{"formula": "B2 TiCo", "sg": "No. 221", "xc": "DFT (r2SCAN)", "total magnetic moment per atom [μB/atom]": 0.4}
{"formula": "alpha-bismuth", "case": "(11-20)-oriented surface, 9.2 Å slab", "measured": "Bi (phase not stated): mean surface energy 0.55 J/m² (523 K, approximate value)", "xc": "DFT (LDA)", "remark": "doubtful: it includes the strain energy of another functional's geometry", "surface formation energy [J m⁻²]": 0.5}
{"formula": "TlGaSSe", "case": "sheet", "xc": "HSE06@PBE", "remark": "doubtful", "valence band maximum below the vacuum level [eV]": 5.8}
{"formula": "SrAl2Si2 (strontium aluminum silicide)", "sg": "No. 164", "case": "Sn replacing Al, substitution level 1/12", "xc": "revPBE+D3(BJ)", "remark": "doubtful: it includes the strain energy of another functional's geometry", "ΔE_sub [eV]": 0.5}
{"formula": "NaBiSeTe", "sg": "No. 160", "case": "(11-20)-oriented surface, 4.4 Å slab", "xc": "DFT (PBE)", "valence band maximum below the vacuum level [eV]": 4.8}
{"formula": "AgP2VSe6", "sg": "No. 5", "xc": "MACE-MPA-0 (machine-learned potential)", "remark": "doubtful: it includes the strain energy of another functional's geometry", "E_f [eV per atom]": -0.3}
{"formula": "zinc blende gallium nitride", "case": "(110)-oriented surface, 11.3 Å slab", "measured": "GaN (wurtzite, P63mc): electron affinity 4.2 eV", "xc": "DFT (PBE)", "electron affinity χ [eV]": 4.3}
{"formula": "SnGe2 (tin germanide)", "sg": "No. 156", "xc": "r2SCAN+rVV10", "density of states N(E) averaged over approximately E_F ± 0.4 eV [states/eV per atom]": 0.057}
{"formula": "La2Ni2In intermetallic", "sg": "No. 127", "case": "(100)-oriented surface, 11.3 Å slab", "xc": "DFT (r2SCAN)", "workfunction [eV]": 2.6}
{"formula": "AgAl intermetallic", "sg": "No. 187", "case": "(11-20)-oriented surface, 5.8 Å slab", "xc": "DFT (PBEsol)", "surface formation energy [J m⁻²]": 1.0}
{"formula": "SiGe", "sg": "No. 1", "xc": "DFT (PBEsol)", "a [Å]": 3.935, "unit-cell edge length b [Å]": 6.799, "unit cell dimension c [Å]": 6.803}
{"formula": "elpasolite Cs2KScCl6", "case": "(110)-oriented surface, 11.7 Å slab", "xc": "DFT (PBE)", "surface formation energy [J m⁻²]": 0.2}